DFT results

B$_2$BaSe$_4$ (Cc) by r²SCAN+rVV10 -> average on-site force constant of Ba 48 N/m, average on-site force constant of B 241 N/m, average on-site force constant of Se 169 N/m
PbTi3O7 (P21/m) by DFT (r2SCAN) -> most intense Raman peak 130 cm^-1, integrated intensity of the strongest Raman line as a percentage of the total 11, scattering efficiency of the most intense Raman band 650 ×10⁻⁹ per cm per sr, Raman efficiency summed over all modes 6100 ×10⁻⁹ per cm per sr, average ion-clamped dielectric constant 5.94
Cl$_4$Na$_2$Ti (Pbam) by r²SCAN+U -> E$_{form}$ -1.99 eV/atom
copper tungsten selenide (I$\bar{4}$2m) by DFT (r2SCAN) (remark: signs depend on the cell's orientation) -> second-order non-linear optical coefficient d14 46.0 pm/V
Fe$_{13}$Ge$_3$ (Pm$\bar{3}$m) by DFT (r2SCAN) -> dν/dP of the highest-wavenumber mode 3.4 cm-1/GPa, Grueneisen coefficient of the highest-lying vibrational mode 1.81, lowest Grüneisen parameter among modes from 50 cm-1 upward 1.3, incompressibility 161 GPa
germanium monosulfide (P6$_3$mc), T = 300 K by r²SCAN+rVV10 -> κ$_L$ ∥ a (within one 100 nm grain) 4.7 W m⁻¹ K⁻¹, lattice thermal conductivity along the b axis within a single 100 nm grain 4.7 W m⁻¹ K⁻¹, c-axis κ$_{ph}$ within one 100 nm crystallite 1.3 W m⁻¹ K⁻¹
Cl$_2$NbS$_2$ (C2/m) by r²SCAN+rVV10 (remark: without LO-TO splitting) -> highest Γ-point phonon frequency 599 cm^-1
CuGaCOCl4 (P-1), holes by r²SCAN+SOC (remark: The holes are so heavy that they may hop rather than move in bands, which the calculation assumes) -> largest ratio of power factor to scattering time at 300 K 3.3 ×10¹⁰ W/(m K² s), largest ratio of power factor to scattering time at 600 K 3.2 ×10¹⁰ W/(m K² s), largest ratio of power factor to scattering time at 900 K 3.0 ×10¹⁰ W/(m K² s)
Cu$_2$F$_8$Zn (P2$_1$/c) by DFT (r2SCAN) -> square root of the a-axis mean-square displacement of Cu at 298 K 0.097 Å, RMS atomic displacement (Cu, b axis, 298 K) 0.110 Å, root-mean-square displacement of copper along the c axis at 298 K 0.095 Å, square root of the a-axis mean-square displacement of Zn at 298 K 0.095 Å, RMS atomic displacement (Zn, b axis, 298 K) 0.122 Å, root-mean-square displacement of zinc along the c axis at 298 K 0.092 Å
PrAuSn (P63mc) by r²SCAN+SOC (remark: The undoped crystal's own electrons and holes change the coefficient by 10 μV/K or more up to 10²⁰ per cm³ at 300 K, up to 10²⁰ at 600 K and up to 10²⁰ at 900 K, and the second set's often at heavier doping and lower temperature too. Those values, of which some even have their sign reversed, hang on the overlap, and on giving electrons and holes the same relaxation time. r2SCAN can close a real gap. In the DFT code and without spin-orbit coupling, HSE06 gives these bands no gap) -> S$_{undoped}$(300 K) with DOS scattering 108 μV/K, S$_{undoped}$(600 K) with DOS scattering 62 μV/K, S$_{undoped}$(900 K) with DOS scattering 37 μV/K
AgBa$_2$O$_4$Sc (P4/mmm), hole carriers by HSE06+SOC -> thermoelectric power at 600 K and a carrier density of 1e+18 cm⁻³ 716 μV/K, thermoelectric power at 600 K and a carrier density of 1e+19 cm⁻³ 519 μV/K, thermoelectric power at 600 K and a carrier density of 1e+20 cm⁻³ 333 μV/K, thermoelectric power at 600 K and a carrier density of 1e+21 cm⁻³ 186 μV/K
monoclinic lanthanum tantalate, T = 300 K by DFT (r2SCAN) -> median heat-carrier MFP 8.5 nm, median v$_g$ of heat-carrying phonons 2.3 km/s, median phonon lifetime (heat-carrying modes) 3.8 ps
BiClO$_3$Se (Pnma) by DFT (r2SCAN) -> centroid of the Bi-projected phonon DOS 91 cm^-1, centroid of the Se-projected phonon DOS 246 cm^-1, centroid of the Cl-projected phonon DOS 130 cm^-1, centroid of the O-projected phonon DOS 414 cm^-1
SrGaSn (P63/mmc), electrons by r²SCAN+SOC (remark: The undoped crystal's own electrons and holes change the coefficient by 10 μV/K or more up to 10²¹ per cm³ at 300 K, up to 10²¹ at 600 K and up to 10²¹ at 900 K, and the second set's often at heavier doping and lower temperature too. Those values hang on the overlap, and on giving electrons and holes the same relaxation time. r2SCAN can close a real gap. HSE06 gives these bands no gap) -> thermoelectric power at 300 K and a carrier density of 1e+18 cm⁻³ -10 μV/K, thermoelectric power at 300 K and a carrier density of 1e+19 cm⁻³ -10 μV/K, thermoelectric power at 300 K and a carrier density of 1e+20 cm⁻³ -11 μV/K, thermoelectric power at 300 K and a carrier density of 1e+21 cm⁻³ -17 μV/K
MoO(PO4) (P4/n), at 600 K by r²SCAN+U+rVV10 -> κ$_L$ ∥ a (within one 100 nm grain) 4.9 W m⁻¹ K⁻¹, lattice thermal conductivity along the b axis within a single 100 nm grain 4.9 W m⁻¹ K⁻¹, c-axis κ$_{ph}$ within one 100 nm crystallite 2.4 W m⁻¹ K⁻¹
double perovskite DyO$_6$RuSr$_2$ by DFT (r2SCAN) (remark: 4f levels left out) -> theoretical E$_g$ 1.10 eV